Simulation summary

gas-phase abstraction Cu(P(CH3)3)(acac) + OH → Cu(CH3C(O)CHC(CH2)O)(P(CH3)3) + H2O, acac: acetylacetonate / PBE0-D3(BJ)//ωB97X-D3(BJ) (remark: the same calculation in ωB97M-V missed its lab check on transition metals' reaction enthalpies) / reaction enthalpy ΔHr (298 K): -98.1 kJ/mol
non-crystalline In–Ga–Zn oxide with [In]:[Ga]:[Zn] = 1:2:1, Ga atom (with a share of the trapped electrons; neighbours O at 1.86, 1.87 and 1.92 Å; nearest metal In at 2.64 Å; 1.7 Å from the defect) at an O vacancy (charge 0; the missing O was bonded to 1 In, 1 Ga and 1 Zn; nearest metals In at 1.3 Å, Ga at 1.7 Å, Zn at 3.2 Å, In at 3.4 Å and Zn at 3.5 Å) / HSE06 ΔSCF on r2SCAN geometries (remark: not checked against measurements; a learned potential made the glass; includes a lasting rearrangement of the glass) / EB(Ga 2p) − ⟨EB(Ga 2p, defect-free film)⟩: 0.11 eV
α-aluminum(III) oxide [R-3c, no. 167], nearest-neighbor Ga_Al–Ga_Al pair, charge +1, spin 1/2, about C1 symmetry, nucleus: Ga with 6 O at 1.87 to 2.15 Å, part of the defect, 2.15 Å from the atom with the most spin / r2SCAN on HSE06 geometries / e²qQ/h for ⁶⁹Ga: 17.0 MHz / net spin within the atom's Voronoi cell: -0.003 electrons
a regular Ge-Ge bond with added H near the interface of GeO2 on Ge(001), 1.1 Å into the Ge from interface 1 / r2SCAN (remark: one site in one model; the passivant doesn't stay bonded at the defect; not checked against measurements) / binding energy referenced to a single H atom in vacuum (p-type limit with EF at the Ge VBM, positive for exothermic binding): 2.28 eV
trigonal Ni2Al3 [P-3m1, no. 164], Cu diffusion via vacancies, substitutional on the Ni site, paired with a Ni vacancy, chemical potentials limited by the elemental phases or spontaneous vacancy formation, competing compounds neglected / PBEsol on r2SCAN geometries (remark: the same calculation in r2SCAN missed its lab check; diffusion in real samples may be far faster) / activation energy of diffusion with equilibrium vacancies, Ni-rich: 4.77 eV / activation energy of diffusion with equilibrium vacancies, Al-rich: 3.22 eV
clean TiC(100) surface, ordered monolayer of the carboxylic acid C13H26O2 (R-COOH → RCOO* + ½ H2, R = dodecyl), coverage 5.36 molecules nm⁻², 1 per surface cell / optB88-vdW on rev-vdW-DF2 geometries (remark: not checked against measurements) / average reaction energy per adsorbate (uncoated surface and gas as reference, negative = favourable): -2.46 eV
amorphous Ga2O3, Ga atom (bonded to 5 O; 2.93 Å from the defect) at interstitial H (charge -1; as H on metal; nearest metals Ga at 1.6 Å, Ga at 1.8 Å, Ga at 2.8 Å, Ga at 2.9 Å and Ga at 3.0 Å) / r2SCAN (remark: not checked against measurements; a learned potential made the glass; usually not the lowest form at this charge; without the cell's charged background, about 0.2 eV higher per unit of positive charge; with the core hole its sign may differ) / Ga 1s XPS binding energy shift (initial-state approximation) referenced to the mean of all Ga sites in the defect-free film: -0.01 eV / Ga 1s binding energy shift in the initial-state approximation, relative to the same atom without the defect: -0.19 eV
Ga on Si's site near the interface of amorphous SiO2 on amorphous InGaZnO4 (model 2), 2.8 Å from interface 1 in a-SiO2, coordinated by 4 O / TASK (remark: one site in one model; one charge is only metastable; the same calculation in HSE06 missed its lab check) / 0/-1 trap level above the valence band edge of amorphous InGaZnO4: -0.36 eV
amorphous In-Zn-O with In:Zn = 2:1, Zn atom (bonded to 5 O; 3.89 Å from the defect) at an O vacancy holding two H (charge +2; as one H on metal and a hydroxyl; the missing O was bonded to 4 In; nearest metals In at 1.9 Å, In at 2.0 Å, In at 2.4 Å, In at 2.6 Å and In at 3.3 Å) / r2SCAN (remark: such values missed their lab check; a learned potential made the glass; includes a lasting rearrangement of the glass) / C_Q(⁶⁷Zn): 23.0 MHz / η (EFG): 0.65
intermediate of the gas-phase protolysis Pt(MeCp)(CH3)2Cl + HCl → Pt(MeCp)(CH3)Cl2 + CH4, spin multiplicity 1, reacting bonds limited to the existing Pt-C and the new H-C / ωB97X-D3(BJ) / entropy with respect to the infinitely separated reactants (298 K, 1 bar): -141.7 J/(mol K) / d(Pt–H) of the additional bond between the reactants: 1.92 angstrom / MBO of the extra Pt–H bond between the two reactants: 0.20 / Σq_Hirshfeld (atoms of reactant 1): 0.58 e
α-quartz SiO2 [P3221], C on O's site next to interstitial K, charge +1, spin 1, about C1 symmetry / DD-PBE0 on HSE06 geometries (remark: such values missed their lab check; not corrected for spin contamination) / spin-spin dipolar zero-field splitting parameter D: 24614 MHz / magnitude of the spin-spin contribution to the fine-structure parameter E: 213 MHz
elemental silicon-I, W_Si, charge -1, spin 1/2, about D2d symmetry, nucleus: Si with 4 Si at 2.35 to 2.36 Å, 4.52 Å from the atom with the most spin, mean of 8 alike / HSE06 (remark: the isotropic part lacks core polarization) / isotropic part of the ²⁹Si hyperfine tensor: 1.57 MHz / anisotropic part b of the silicon-29 hyperfine interaction (where A∥ = a + 2b): -0.18 MHz